Simulation summary

[DFT (PBE)] HfSiC2 in P-4m2, no. 115, biaxial ε_∥ = +1%, (001) plane: elastic strain energy = 1.837 meV per atom, average in-plane stress (σ_xx + σ_yy)/2 (tensile > 0) = 2.509 GPa
[DFT (PBEsol)] antifluorite Li2Se in Fm-3m: theoretical energy band gap = 2.81 eV
[SevenNet-l3i5 (machine-learned potential)] TiWC2 in P-6m2: V/N = 10.5 Å^3/atom